First-principles data

Calculations on the gas-phase dissociation Te(SiMe3)F⁻ (rearranged) → Te(SiMe3) + F⁻ with ωB97M-V//ωB97X-D3(BJ) (remark: not checked against measurements) yield an energy change on dissociation at 0 K of 2.04 eV.
With r2SCAN+rVV10, we obtain for Al$_{0.67}$Sc$_{0.33}$N with 8.33% cation-site La doping in the layered-hexagonal (h-BN-type) phase, layers held planar (ε$_{xx}$ = ε$_{yy}$ = -2% referred to the wurtzite phase's (0001) plane, one SQS realization, Al$_{28}$Sc$_{16}$La$_4$N$_{48}$) (remark: not checked against measurements) an energy difference from the wurtzite film, E − E$_{film}$(wurtzite) of 431.0 meV per formula unit.
With harmonic transition-state theory on optB88-vdW//rev-vdW-DF2, we obtain for the transfer of the cyclo[CCHCHCHCH] ligand from adsorbed Ir(cyclo[CCHCHCHCH])(CO)$_2$ to the Al/Ir-terminated IrAl(110) surface to leave adsorbed Ir(CO)$_2$ (remark: the same calculation in rev-vdW-DF2 missed its lab check on barriers) a log10 of the forward rate coefficient in s⁻¹ at 200 °C of 3.7, a log10 of the forward rate coefficient in s⁻¹ at 300 °C of 5.4, a log10 of the forward rate coefficient in s⁻¹ at 400 °C of 6.6 and a log10 of the reverse reaction rate per site in s⁻¹ at unit coverages and 300 °C of 8.3.
With HSE06-D3(BJ)//r2SCAN+rVV10, we obtain for the reaction O-H* + Hf(MeCp)2Me(OMe) → O-Hf(MeCp)2(OMe)* + CH4 (Hf(MeCp)2Me(OMe) = methoxo(methyl)bis(methylcyclopentadienyl)hafnium) at a full inhibitor layer of butylphosphonic acid (bound by BuPO3H2 + OH* → PC4H10O3* + H2O; 3.3 per nm²), less one molecule per cell, on amorphous HfO$_2$ surface bearing 6.7 OH groups per nm² (supercell area of 1.19 nm²) (remark: not checked against measurements; a product has no bond to the surface, and might desorb; a surface atom is drawn up, over an unknown barrier; one patch of a glass that a learned potential made; the separated products may be too high) an overall reaction energy, separated reactants to separated products of -1.99 eV.